First-principles data

gallium nitride, Al(Ga)-Cd(Ga), charge 0, spin 1/2, about Cs symmetry, nucleus: Ga with 4 N at 1.94 to 1.95 Å, 1.95 Å from the atom with the most spin | r2SCAN on HSE06 geometries | ⁶⁹Ga quadrupole coupling constant 9.87 MHz | ∫(ρ↑ − ρ↓) dV over the atom's Voronoi cell -0.003 electrons